DFT results

GaAlSb₂ in R3m, 1 GPa
functional: HSE12s
theoretical energy gap: 1.11 eV